Computed values

Q: What does r2SCAN give for an O atom (bonded to 1 In, 2 Ga and 1 Zn; 2.62 Å from the defect) at interstitial H (charge -1; as H on metal; nearest metals Ga at 1.6 Å, Zn at 1.8 Å, Zn at 2.5 Å, Ga at 2.6 Å and Zn at 2.7 Å) in amorphous InGaZnO4 (cooled at 3 K/ps) (remark: not checked against measurements; a learned potential made the glass; usually not the lowest form at this charge; without the cell's charged background, about 0.2 eV higher per unit of positive charge; with the core hole its sign may differ)?
A: The initial-state O 1s binding-energy shift (relative to its element's mean in the defect-free film) is 0.05 eV and the initial-state O 1s binding-energy shift (relative to the same atom without the defect) is 0.08 eV.